Simulation summary

dissociation of adsorbed C₂H₅ into C₂H₄* and H* on Si-terminated C54 TiSi₂(111) was studied in rev-vdW-DF2 (remark: this method missed its lab check), where its reaction barrier measured from the adsorbed reactant equals 1.36 eV.